compound & symmetry & theory & remark & ΔH$_{mix}$ relative to TaC (Fm$\bar{3}$m) and WC (Fm$\bar{3}$m) [meV atom⁻¹] \\
\hline
TaW$_{3}$C$_{4}$ & Pm$\bar{3}$m & r²SCAN & doubtful: the cell and its end members may not have kept one structure & -13.52 \\